Simulation summary

2×1-reconstructed Ge(100) with both atoms of each dimer terminated by one H apiece, Mo(CO)6 adsorbed, 1.28 nm² supercell by ωB97M-V//r2SCAN+rVV10 (remark: not checked against measurements) => adsorption energy of the intact molecule, negative when bound -0.53 eV
pristine (100) surface of TiN, reaction AlHMe2 → C2H6Al* + H* (by C-H scission, on the surface's metal atoms; AlHMe2 = hydridodimethylaluminium) at a full inhibitor layer of aniline (bound by aniline → C6H6N* + ½ H2; 4.5 per nm²), supercell area 1.78 nm², p_gas = 10 Pa by transition-state theory on optB88-vdW//r2SCAN+rVV10 (remark: not checked against measurements; an unconfirmed saddle; assumes that the H is carried off; other bonds change too; with estimated vibrations) => log10 of the net rate per site in s⁻¹ at 150 °C, for this reaction in the absence of competing ones -24.6, log10 of the net rate per site in s⁻¹ at 250 °C, for this reaction in the absence of competing ones -20.4, log10 of the net rate per site in s⁻¹ at 350 °C, for this reaction in the absence of competing ones -17.5
amorphous MoO3 with 4.1 OH per nm² (a model of molybdenum's native oxide), reaction O-H* + MoCl5 → O-MoCl4* + HCl at a full inhibitor layer of bis(dimethylamino)dimethylsilane (bound by SiMe2(NMe2)2 + H* → SiC4H12N* + C2H7N; 2.0 per nm²), less one molecule per cell,, 1.46 nm² cell by rev-vdW-DF2//r2SCAN+rVV10 (remark: not checked against measurements; one patch of a glass that a learned potential made; the reference layer relaxed to a lower form; the top may be a constrained point on the way into the layer) => transition-state energy referenced to the reactants at infinite separation -0.83 eV, change in transition-state energy due to the inhibitor (inhibited − uninhibited, most favorable site on each) -0.61 eV
β-Si3N4(0001) with 6.0 OH and 6.0 NH per nm², carrying the product of O-H* + RuCp2 → O-Ru(C5H5)* + CpH, reaction Ru(C5H5)* + H2 → RuH(C5H5)* + H* (with that H on an atom that held the fragment), 1.50 nm² supercell by r2SCAN+rVV10 (remark: not checked against measurements; the slab has a lower form) => ΔE_rxn (separated reactants → adsorbed products, surface annealed) -0.19 eV
pristine W(110), inhibitor layer of (tert-butyl)(dimethylamino)dimethylsilane (bound by SiMe2(tBu)(NMe2) → SiC8H20N* + ½ H2), 1.48 nm² supercell by optB88-vdW//r2SCAN+rVV10 (remark: r2SCAN+rVV10 missed its lab check on layers' densities and losses; its electronic state is in doubt) => saturated surface coverage, with filling stopped when sites run out or the energy gain per further molecule is more than 0.9 eV below that of the first 2.0 molecules per nm²
OH-terminated amorphous HfO₂ (6.7 OH nm⁻²), reaction GaCl3 → GaCl2* + Cl* at a full inhibitor layer of aniline (bound by aniline + OH* → C6H6N* + H2O; 4.2 per nm²), supercell area 1.19 nm², p_gas = 10 Pa by transition-state theory on rev-vdW-DF2//r2SCAN+rVV10 (remark: not checked against measurements; from a constrained structure, not a true saddle; one patch of a glass that a learned potential made; the constraint may raise the top; with estimated vibrations) => log10 of the surface reaction rate constant relative to the adsorbed state, k in s⁻¹, T = 250 °C 0.9
Mo(110), with half a layer of O in threefold hollows (2×1), reaction MoCl5 → MoCl4* + Cl* at a full inhibitor layer of butanethiol (bound by BuSH → C4H9S* + ½ H2; 5.0 per nm²), less one molecule per cell,, 1.82 nm² cell, gas at 10 Pa by transition-state theory on optB88-vdW//r2SCAN+rVV10 (remark: not checked against measurements; a product has no bond to the surface, and might desorb; an unconfirmed saddle; each molecule is taken to wait as the bound ion; the reference layer relaxed to a lower form; with estimated vibrations) => log10 of the reverse rate constant in s⁻¹ at 400 °C 11.6
OH-terminated amorphous SiO₂ (4.1 OH nm⁻²), reaction O-[C10H23Si]* + MoCl5 → O-MoCl4* + [C10H23Si]Cl at a full inhibitor layer of (dimethylamino)dimethyl(octyl)silane (bound by SiMe2(nOct)(NMe2) + H* → SiC10H23* + C2H7N; 2.8 per nm²), 1.45 nm² supercell by r2SCAN+rVV10 (remark: not checked against measurements; one patch of a glass that a learned potential made; the slab has a lower form) => transition-state energy referenced to the reactants at infinite separation 1.58 eV, ΔE‡ (from the adsorbed state) 2.41 eV, energy change of reaction from isolated reactants to adsorbed products 0.60 eV, reaction energy including product desorption, relative to the separated reactants 0.50 eV
bare Cu(111), reaction [C2H5O]* + Hf(NMe2)4 → NMe2* + [C2H5O]Hf(NMe2)3 (Hf(NMe2)4 = tetrakis(dimethylamido)hafnium) at a full inhibitor layer of ethanol (bound by EtOH → C2H5O* + ½ H2; 4.7 per nm²), 1.48 nm² cell, gas at 10 Pa by transition-state theory on r2SCAN+rVV10 (remark: not checked against measurements; from a constrained structure, not a true saddle; the separated products may be too high; the top may be a constrained point on the way into the layer; with estimated vibrations) => log10 of the net rate per site in s⁻¹ at 150 °C, for this reaction in the absence of competing ones -7.1, log10 of the net rate per site in s⁻¹ at 250 °C, for this reaction in the absence of competing ones -6.7, log10 of the net rate per site in s⁻¹ at 350 °C, for this reaction in the absence of competing ones -6.5
OH-terminated amorphous Al₂O₃ (7.2 OH nm⁻²), reaction [C6H5N]H* + InMe3 → [C6H5N]InMe2* + CH4 (InMe3 = trimethylindium) at a full inhibitor layer of aniline (bound by aniline + OH* → C6H6N* + H2O; 4.5 per nm²), less one molecule per cell,, supercell area 1.11 nm², p_gas = 10 Pa by transition-state theory on HSE06-D3(BJ)//r2SCAN+rVV10 (remark: not checked against measurements; one patch of a glass that a learned potential made; the slab has a lower form; with estimated vibrations) => activation energy for reaction out of the adsorbed state from the Arrhenius equation at 250 °C 1.53 eV, log10 of the surface reaction rate constant relative to the adsorbed state, k in s⁻¹, T = 250 °C -0.1, log10 of the reverse rate constant in s⁻¹ at 250 °C 0.2, log10 of the reactive sticking probability at 250 °C -10.0
pristine Ru(0001), reaction Ru(EtCp)2 → C14H17Ru* + H* (by C-H scission; Ru(EtCp)2 = bis(ethylcyclopentadienyl)ruthenium) at a full inhibitor layer of butyl(dimethylamino)dimethylsilane (bound by SiMe2(nBu)(NMe2) → SiC8H20N* + ½ H2; 1.9 per nm²), less one molecule per cell,, 1.57 nm² supercell by r2SCAN+rVV10 (remark: not checked against measurements; the inhibitors move aside, over an unknown barrier) => energy change of reaction from isolated reactants to adsorbed products -2.87 eV
Si(110), with one H on each top Si atom, reaction Si-H* + MoOCl4 → Si-MoOCl3* + HCl, 1.25 nm² cell by HSE06-D3(BJ)//r2SCAN+rVV10 (remark: r2SCAN+rVV10 missed its lab check on barriers; a lower path may exist; a spin crossing wasn't calculated; an electron probably moves on adsorption; its electronic state is in doubt) => ΔE‡ (from the adsorbed state) 0.87 eV
pristine Co(0001), reaction [C2H3O2]* + CoCp2 → C5H5* + [C2H3O2]Co(C5H5)* (CoCp2 = bis(cyclopentadienyl)cobalt) at a full inhibitor layer of acetic acid (bound by AcOH → C2H3O2* + ½ H2; 6.8 per nm²), less one molecule per cell,, 1.47 nm² supercell by r2SCAN+rVV10 (remark: an unconfirmed saddle) => reacting Co–O bond distance at the saddle point 2.93 Å, reacting Co-C distance at the transition state, shortest of 6 2.03 Å, TS Co–C distance (reacting, longest of 6) 3.15 Å